{"formula": "Cd2SO", "sg": "P4/mmm", "case": "-0.5% biaxial strain parallel to (110)", "xc": "DFT-PBE", "mean atomic volume [Å3/atom]": 17.2}
{"formula": "PdAs", "sg": "Cmc21", "xc": "vdW-DF2", "mean atomic volume [Å3/atom]": 20.4}
{"formula": "zirconium disulfide (ZrS2)", "sg": "Fd-3m", "xc": "SevenNet-0 (machine-learned potential)", "mean atomic volume [Å3/atom]": 23.9}
{"formula": "Al2GaAs3", "sg": "I-4m2", "xc": "DFT-PBE", "mean atomic volume [Å3/atom]": 23.6}
{"formula": "ordered Mg0.5Zn0.5Se", "sg": "P3m1", "case": "+0.5% [1-100] uniaxial strain", "xc": "DFT-PBE", "mean atomic volume [Å3/atom]": 25.3}
{"formula": "BaSrHf2O6", "sg": "Fm-3m", "case": "+1.6% biaxial strain parallel to (110)", "xc": "DFT-PBEsol", "mean atomic volume [Å3/atom]": 14.3}
{"formula": "Hf2PtZn", "sg": "P4mm", "xc": "revPBE", "mean atomic volume [Å3/atom]": 18.6}
{"formula": "Fe3Co2Pd", "sg": "Cmmm", "xc": "DFT-PBE", "mean atomic volume [Å3/atom]": 12.4}